Computed values

At the hybrid DFT (HSE06) level, an O vacancy with added F near the interface of Si4O5N2 on Si(001) (0.6 Å into the Si from interface 2) (remark: one site in one model; a nearby site is lower; a lower state of another sort isn't counted; not checked against measurements) shows an E_bind (E_F at Si VBM, relative to interstitial F at 5.3 Å depth in Si, positive = bound) of 1.26 eV, a binding energy E_b vs. F_i located 5.3 Å into the Si (E_F at mid-gap of Si, positive = bound) of 1.32 eV and a fluorine binding energy relative to its interstitial position 5.3 Å into the silicon (Fermi energy at the conduction-band minimum of Si, positive if favourable) of 1.66 eV.